Calculated properties

[PBEsol] manganese cobalt germanide (MnCoGe) (P63/mmc), Ir replacing Ge, 1 in 12: a-axis length = 4.025 angstrom, lattice parameter c = 4.999 angstrom, average nearest-neighbor distance at the 11-coordinate dopant site = 2.514 angstrom, change in cell volume per atom = -0.243 %
[LDA] intermetallic Ti2Ni3Cu (P-3m1), neutral vacancy on the Cu sublattice, 36-atom cell, from the pure elements (remark: doubtful: it includes the strain energy of another functional's geometry): ΔEf = 1.99 eV
[r2SCAN] (110)-oriented intermetallic TiFe2Rh surface (F-43m), 6.2 Å film (remark: doubtful: it includes the strain energy of another functional's geometry): surface energy σ = 2.27 J/m²
[r2SCAN+rVV10+SOC] intermetallic Pd2AgCuIn (R3m), Bi replacing Ag, 1 in 7: density of states within about 0.4 eV of the Fermi energy = 0.454 states/eV per atom